DFT results

Zn/Si co-doped zinc-blende GaN (16.7% Zn and 16.7% Si, as fractions of cation sites), fully relaxed Ga₃₂Zn₈Si₈N₄₈ supercell, one special quasi-random structure / r²SCAN+rVV10 / effective coordination number of N 3.7 / mean bond length of N 1.901 Å
wurtzite AlN with Zn on 8.33% of the cation sites and Zr on 8.33% of the cation sites, (0001) film at +3% biaxial strain, one quasi-random Al40Zn4Zr4N48 cell / r²SCAN+rVV10 / effective coordination number of N 3.9 / mean bond length of N 1.940 Å
w-Al₀.₆₇Sc₀.₃₃N:La with La at 16.7% of cation sites, (0001) growth plane, +2% biaxial strain, disorder represented by a single quasi-random Al₂₄Sc₁₆La₈N₄₈ supercell / r²SCAN+rVV10 / effective coordination number of N 3.4 / mean bond length of N 2.005 Å
wurtzite AlN alloyed with Zn and Ge at 25% and 25% of the cation sites, respectively, fully relaxed Al₂₄Zn₁₂Ge₁₂N₄₈ supercell, one special quasi-random structure / r²SCAN+rVV10 / effective coordination number of N 3.8 / mean bond length of N 1.903 Å
rock-salt Al₀.₆₇Sc₀.₃₃N doped with 12.5 at.% In (cation basis), fully relaxed Al₂₆Sc₁₆In₆N₄₈ supercell, one special quasi-random structure / r²SCAN+rVV10 / effective coordination number of N 5.7 / mean bond length of N 2.128 Å
Zn/Hf co-doped zinc-blende AlN (16.7% Zn and 16.7% Hf, as fractions of cation sites), fully relaxed Al₃₂Zn₈Hf₈N₄₈ supercell, one special quasi-random structure / r²SCAN+rVV10 / effective coordination number of N 3.9 / mean bond length of N 1.936 Å
wurtzite AlN:Mg,Hf (12.5 cation% Mg, 12.5 cation% Hf, dopants filling adjacent basal cation planes sequentially), unstrained Al₃₆Mg₆Hf₆N₄₈ supercell / r²SCAN+rVV10 / effective coordination number of N 3.9 / mean bond length of N 1.931 Å
Zn/Ti co-doped zinc-blende AlN (25% Zn and 25% Ti, as fractions of cation sites), fully relaxed Al₂₄Zn₁₂Ti₁₂N₄₈ supercell, one special quasi-random structure / r²SCAN+rVV10 / effective coordination number of N 3.8 / mean bond length of N 1.924 Å
hexagonal wurtzite Al₀.₆₇Sc₀.₃₃N having Mg on 12.5% of its cation sites and compensating vacancies on 4.17% of its N sites, fully relaxed Al₂₆Sc₁₆Mg₆N₄₆ supercell, one special quasi-random structure / r²SCAN+rVV10 / effective coordination number of N 3.8 / mean bond length of N 1.962 Å
w-Al₀.₇₅Sc₀.₂₅N:B with B at 8.33% of cation sites, (0001) growth plane, -1% biaxial strain, disorder represented by a single quasi-random Al₃₂Sc₁₂B₄N₄₈ supercell / r²SCAN+rVV10 / effective coordination number of N 3.2 / mean bond length of N 1.828 Å
wurtzite AlN alloyed with Mg and Zr at 16.7% and 16.7% of the cation sites, respectively, fully relaxed Al₃₂Mg₈Zr₈N₄₈ supercell, one special quasi-random structure / r²SCAN+rVV10 / effective coordination number of N 3.8 / mean bond length of N 1.943 Å
rock-salt Ga₀.₇₅Sc₀.₂₅N doped with 4.17 at.% Gd (cation basis), fully relaxed Ga₃₄Sc₁₂Gd₂N₄₈ supercell, one special quasi-random structure / r²SCAN+rVV10 / effective coordination number of N 5.8 / mean bond length of N 2.155 Å